First-principles data

Cu2NiY2 (space group C2/m, No. 12) by r²SCAN -> shortest Ni–Cu distance 2.38 Å, shortest Y–Ni distance 2.82 Å, shortest Y–Cu distance 2.88 Å
BaCuSeTe2Y (space group Cmcm, No. 63) by r²SCAN+rVV10 -> stiffness matrix element C11 89.0 GPa, stiffness matrix element C12 33.1 GPa, stiffness matrix element C13 21.4 GPa, stiffness matrix element C22 70.2 GPa, stiffness matrix element C23 31.7 GPa, stiffness matrix element C33 104 GPa
CaGeLi (space group Pnma, No. 62) by r²SCAN -> formation energy from the elements -0.53 eV per atom
AlGd3MgS7 (space group P6_3, No. 173) by r²SCAN -> electron density-of-states effective mass 19 m0, effective density of states for electrons at T = 300 K 2e+21 per cm³, ΔE to next CB (same spin) 0.00 eV, effective mass of holes 1.1 m0, mh* (DOS) 1.6 m0, VB effective density of states at 300 K 5.1e+19 per cm³
AgINi2O6 (space group R3, No. 146) by r²SCAN+U -> CBM effective mass 0.39 m0
Cs2UO2F4 (space group C2/m) by r²SCAN -> volume per atom 20.5 Å³/atom
PtC6N4H12Cl2 (space group P-1) by r²SCAN+rVV10 -> mean Pt Bader volume 22.2 Å3, mean C Bader volume 8.6 Å3, mean N Bader volume 14.3 Å3, mean H Bader volume 6.2 Å3, mean Cl Bader volume 30.4 Å3
HgIn4Zr5 (space group P4/mmm, No. 123) by r²SCAN -> (ρλ)_max (worst transport axis) 30.5 ×10⁻¹⁶ Ω m²